formula, case, functional, remark, result
calcium–ruthenium neutral-atom pair in isolation, "head-on approach along the lowest potential curve found, at the stated c.m. energy", scalar-relativistic Hartree-Fock, not checked against measurements, distance of closest approach (at 3 eV) 1.996 Å; distance of closest approach (at 10 eV) 1.587 Å; distance of closest approach (at 30 eV) 1.309 Å; distance of closest approach (at 100 eV) 1.031 Å; distance of closest approach (at 300 eV) 0.807 Å; distance of closest approach (at 1000 eV) 0.578 Å
"fluorinated α-Al2O3(0001), with 15.3 F per nm²", "reaction Al(dmae)* + 2 F* → Al vacancy + AlF2(dmae)(g) (dmae = 2-dimethylaminoethoxide) at a top Al atom (originally bonded to 3 O and 3 F), 1.37 nm² cell", HSE06-D3(BJ)//r2SCAN+rVV10, not checked against measurements, desorption energy of the etch product 3.75 eV
WO(OH)* dissociation to WO₂* + H* at the (110) surface of tungsten, -, RPBE//rev-vdW-DF2, this method puts whole depositions too far uphill, reaction energy (each species adsorbed separately) -0.73 eV
B–F bond scission of BF* to B* + F* over Ir(111), -, harmonic transition-state theory on rev-vdW-DF2, this method missed its lab check on barriers, "log10 of the forward rate constant in s⁻¹ (200 °C) -15.4; log10 of the forward rate constant in s⁻¹ (300 °C) -10.5; log10 of the forward rate constant in s⁻¹ (400 °C) -7.0; log10 of the backward rate constant in s⁻¹ (300 °C, per site at unit coverages) 8.2"
"bare W(110) vs. amorphous Si₃N₄, NH₂ and NH densities 4.3 and 4.3 nm⁻²", "initial uptake of bis(cyclopentadienyl)dimethylhafnium after the inhibitor trimethoxy(propyl)silane (100 Pa; a layer with a one-molecule gap in each cell wherever it stays), under 10 Pa of precursor", transition-state theory on optB88-vdW//r2SCAN+rVV10 (no better than guessing on published processes), "r2SCAN+rVV10 missed its lab check on sticking probabilities; first steps on ideal surfaces, not a film's selectivity; one patch of a glass that a learned potential made; the slab has a lower form; this approach missed its lab check on selectivity", log10 of the uptake rate on W(110) over that on Si3N4 (150 °C) 7.0
"In-Ga-Zn oxide (amorphous, 10:1:1 metal atomic ratio)", "O atom (bonded to 4 In; to 3 In without the defect; 3.73 Å from the defect) at an O vacancy holding one H (charge +1; as H on metal; the missing O was bonded to 3 In; nearest metals In at 1.9 Å, In at 2.2 Å, In at 2.8 Å, In at 3.3 Å and In at 3.6 Å)", r2SCAN meta-GGA, such values missed their lab check; a learned potential made the glass, quadrupole coupling C_Q of ¹⁷O -2.63 MHz; field-gradient asymmetry η 0.50
the reaction SiClF3* → SiF3* + Cl* on Ni-terminated δ-Ni2Si(100) (axes b < a < c), -, r2SCAN+rVV10//rev-vdW-DF2, the same calculation in rev-vdW-DF2 missed its lab check, activation barrier from the adsorbed reactant 0.29 eV; energy of the transition state relative to the gas-phase reactant -0.36 eV
Si₃Ge (P-4m2) doped with antimony to 7.5×10²⁰ cm⁻³ (6.25% of the germanium sites), "atomically ordered alloy, neutral dopants on a regular lattice, r2SCAN cell of the dopant-free crystal, SOC off", LAK on r2SCAN geometries, the same calculation in HSE06 missed its lab check; the sampled k-points may miss some valleys, optical effective mass (undoped host with as many electrons in jellium) 0.456 m_e; unscreened plasma energy (undoped host with as many electrons in jellium) 1.51 eV
dissociative electron attachment to gas-phase CHF₂CN yielding CHFCN⁻ + F, parent molecule: difluoroacetonitrile, PBE0-D3(BJ)//ωB97X-D3(BJ), not checked against measurements, thermochemical threshold energy at 0 K 2.92 eV
reaction TeBr(NH₂)(g) → TeBr(g) + NH₂(g), -, PBE0-D3(BJ)//ωB97X-D3(BJ), not checked against measurements, bond dissociation energy at 0 K 2.26 eV
Ga-Zn-O in the amorphous phase (Ga:Zn at. ratio 1:5), "Ga atom (bonded to 4 O; 3.85 Å from the defect) at an O vacancy (charge 0; the missing O was bonded to 4 Zn; nearest metals Zn at 1.6 Å, Zn at 1.7 Å, Zn at 1.7 Å, Zn at 1.9 Å and Zn at 3.7 Å)", r2SCAN meta-GGA, such values missed their lab check; a learned potential made the glass, quadrupole coupling C_Q of ⁷¹Ga 29.9 MHz; field-gradient asymmetry η 0.63
the gas-phase ligand exchange Ga(CH3)3 + BCl3 → Ga(CH3)2Cl + BCl2CH3, -, ωB97M-V//ωB97X-D3(BJ), not checked against measurements, reaction enthalpy at 298 K -91.7 kJ/mol; Gibbs energy of reaction at 100 °C and 1 bar -96.3 kJ/mol; Gibbs energy of reaction at 200 °C and 1 bar -97.5 kJ/mol; Gibbs energy of reaction at 300 °C and 1 bar -98.5 kJ/mol; Gibbs energy of reaction at 400 °C and 1 bar -99.6 kJ/mol
single Mo interstitial in amorphous SiO₂ containing one OH group for every six Si atoms, "in charge state +1, mean value across supercells", DD-PBE0 on r2SCAN geometries, not checked against measurements; the glass is a bond-switching model; a lower path may be missing; a saddle is unconfirmed, barrier to migrate 10 Å from its lowest site 3.51 eV
"strained Si(001)-2x1:H (−1.5% in-plane, negative for compression)", "reaction GeH4(g) + H* → GeH3* + H2(g) (exchange with a surface group; the molecule's Ge atom gives one of its own H atoms to the leaving group, and takes the surface's) at a surface Si atom, 2.29 nm² simulation cell", r2SCAN+rVV10, -, length of the new Ge-Si bond in the product 2.37 Å; length of the new Ge-H bond in the product 1.53 Å
the gas-phase oxidative addition Rh(MeCp) + HCl → RhH(MeCp)Cl, -, ωB97X-D3(BJ), -, reaction entropy at 298 K and 1 bar -152.2 J/(mol K); zero-point contribution to the reaction enthalpy 10.4 kJ/mol
SiF₄ adspecies on the Si termination of TaSi₂(10-12), -, RPBE//rev-vdW-DF2, the same calculation in rev-vdW-DF2 missed its lab check, "adsorption energy (negative if bound) 0.08 eV; formation energy (against HF(g), SiH4(g) and H2(g)) -4.55 eV"